DFT results

Formula, Case, Theory, Remark, Isotropic Si-29 hyperfine coupling of the atom with the most spin (charge state -1) [MHz]
Si dangling bond (backed by two O and one Si) with Al in place of the Si near the interface of SiO2 on Si(001) (model 2), 0.9 Å into the amorphous SiO2 from interface 1, HSE06, one site in one model; the defect moves or rebonds away from this site; this method missed its lab check, -286.5